At the r2SCAN meta-GGA level, the (111) surface of BiPdSe (P213) (ending in half a plane of Se over 3 Bi) shows a vacuum work function of 4.60 eV.

According to r2SCAN meta-GGA, ThCr2Si2-type LaCo2P2(103) (Co-terminated, with P beneath) has a vacuum work function of 3.68 eV.

According to r²SCAN+rVV10, orthorhombic La5AuSe4(001) (Immm, orthorhombic) (terminated by half a plane of LaSe, with LaAu beneath) has a vacuum work function of 2.79 eV.

At the r2SCAN meta-GGA level, monoclinic Ca3La2Si4(100) (P2_1/c, monoclinic) (Si-terminated, with La beneath) shows a vacuum work function of 4.42 eV.